DFT results

Vacancy-mediated Ca diffusion on the Ti sublattice in C1 N1 Ti2 [I4₁/amd] (an ordered alloy) was studied in optB86b-vdW on r2SCAN geometries (remark: not checked against measurements), where its solute–vacancy binding energy (positive = attractive) equals 0.00 eV.

Within HSE06 ΔSCF on r2SCAN+rVV10 geometries, an F atom (in C4F4; bonded to C; F-C 1.35 Å; one of 2 alike) of reacted hexafluorobutadiene (split into C4F4 (on O and Zr) and 2 × F (on Zr)) on bare m-ZrO₂(1̄11) surface (coverage 0.75 per nm²) (remark: not checked against measurements; other products may be lower) is found to have a core-level F 1s binding-energy shift (relative to F bonded to C in gaseous C4F6, a weighted mean over 6 such atoms) of -2.17 eV.

Within DFT-PBEsol, S migration by the interstitial mechanism in zinc-blende InP [F-43m] (path: the lowest for long-range travel, charge 0) (remark: the same calculation in r2SCAN missed its lab check) is found to have a migration volume (positive if pressure raises the barrier) of 2.9 Å3, a strain derivative of the migration barrier for biaxial strain in the (001) plane (tensile positive), minimum over orientations of -35 meV/%, a strain derivative of the migration barrier for biaxial strain in the (001) plane (tensile positive), maximum over orientations of 38 meV/%, a minimum strain derivative of the migration barrier over orientations, uniaxial stress along [110] (tensile strain positive) of -17 meV/% and a (∂E_m/∂ε)_max over orientations, uniaxial stress along [110], tension positive of 49 meV/%.

Within PBE0-D3(BJ)/SMD//B3LYP-D4, the aqueous cleavage of the Si-N bond of SiCl(OH)2-NHSiH3 (a cluster model of nitride with leftover Cl) by HF with H3PO4 (3 further explicit waters, etchant at 1 mol/L, its parts already together, associative path) (remark: this method missed its lab check) is found to have a Gibbs free energy change from the separated reactants to the fourth intermediate (an adduct) at 25 °C of -12.7 kJ mol⁻¹, a Gibbs free energy at 25 °C of the fifth transition structure (breaking Si–N bond) referenced to the infinitely separated reactants of 12.6 kJ mol⁻¹ and a free energy of the product complex with respect to the isolated reactants at 25 °C of -42.9 kJ mol⁻¹.

Within RPBE//r2SCAN+rVV10, the reaction Sn(CH3COO)* + 3 F* → Sn vacancy + SnF3(CH3COO)(g) at a top Sn atom (originally bonded to 6 F) on SnF4(001) (1.65 nm² cell) (remark: not checked against measurements) is found to have a ΔE_des of the etch product of 1.25 eV.

antipolar orthorhombic (Pbca) ZrO2 with Sc on 6.25% of the cation sites, compensating vacancies on 1.56% of the O sites and uncompensated vacancies on 3.12% of the O sites (stress-free, one quasi-random Zr30Sc2O61 cell) was studied in r2SCAN+rVV10 (remark: not checked against measurements), where its theoretical band gap E_g (counting any defect levels) equals 1.3 eV.

Within LAK on r2SCAN geometries, SiGe (space group F-43m) doped with 2.2×10²⁰ cm⁻³ N occupying 0.926% of the Ge sublattice (ordered alloy, periodic array of neutral dopants, at the undoped r2SCAN lattice, site symmetry 3m, no spin-orbit coupling) (remark: not checked against measurements) is found to have a theoretical ⟨E⟩ − E_v of the minority-spin impurity band in the bandgap of 1.04 eV, a theoretical lowest energy of the in-gap impurity band in the minority-spin channel with respect to the valence band edge of 0.89 eV, a theoretical top of the minority-spin in-gap impurity band relative to the VBM of 1.08 eV, an occupancy of the minority-spin in-gap impurity band of 0.0 %, a projection of the spin-down (minority) in-gap impurity band onto the N atom of 9 % and a fraction of the minority-spin in-gap impurity band localized on the nearest neighbors of N of 28 %.

Zr(Mg) in B1 MgO (charge +1, spin 1/2, about D4h symmetry, nucleus: Zr with 6 O at 2.10 to 2.18 Å, part of the defect and with the most spin) was studied in PBEsol on HSE06 geometries (remark: hardly checked against measurements for such a metal; much of the isotropic part may be the PAW potential's error; the isotropic part is numerically unsure by about 3 MHz; the orbital term is left out, and may be large; the isotropic part lacks core polarization), where its ⁹¹Zr isotropic hyperfine coupling constant equals 89.8 MHz.

Within HSE06 on r2SCAN geometries, an In atom (neighbours O at 2.07, 2.11, 2.30, 2.30 and 2.55 Å; H at 1.76 Å; nearest metal In at 3.03 Å; 1.76 Å from the defect) at an O vacancy holding one H (charge -1; as H on metal; the missing O was bonded to 2 In and 1 Ga; nearest metals In at 1.6 Å, Ga at 1.8 Å, In at 2.2 Å, In at 3.5 Å and In at 3.5 Å) in indium gallium oxide (amorphous, 2 In per 1 Ga) (remark: such values missed their lab check, which had only other elements; a learned potential made the glass; it may ionize in a larger cell; metals trap two of the electrons, and in HSE06 such forms are almost never as stable as charge +1) is found to have a ¹¹⁵In quadrupolar coupling constant C_Q of -459 MHz and a quadrupolar asymmetry parameter η_Q of 0.67.

A Zn atom (neighbours O at 1.94, 1.94 and 1.98 Å; H at 1.81 Å; nearest metal Zn at 2.73 Å; 1.81 Å from the defect) at an O vacancy holding one H (charge +1; as H on metal; the missing O was bonded to 4 Zn; nearest metals Zn at 1.9 Å, Zn at 1.9 Å, Zn at 2.0 Å, Zn at 2.5 Å and Zn at 3.5 Å) in indium zinc oxide (amorphous, 1 In per 2 Zn) was studied in HSE06 on r2SCAN geometries (remark: such values missed their lab check; a learned potential made the glass; the sign means little, as η is near 1), where its zinc-67 quadrupolar coupling C_Q equals 15.5 MHz and its quadrupolar asymmetry parameter η_Q equals 0.90.

Within DFT-r2SCAN, the Ag(Zn)–Va(O) center in wurtzite ZnO [P6₃mc] (net spin 1 μB at charge 0 and 0 μB at charge -1) (remark: one charge is never the lowest (negative U); from an extrapolated curve; such barriers missed their lab check, and real ones can be far lower) is found to have a classical h⁺ capture barrier (CCD curve crossing, q_initial = -1) of 0.02 eV.

Within RPBE on rescaled r2SCAN geometries, a free-standing 0.71 nm thick (111) film of Al3Sc [Pm-3m] (3 atomic layers, with 3.5 N atoms/nm² adsorbed in an ordered layer on the top face, 300 K, current along [1-21]) (remark: not checked against measurements; for the clean film: very sensitive to the Fermi level) is found to have a ballistic conductance relative to the clean film along the same crystal direction of 1.53.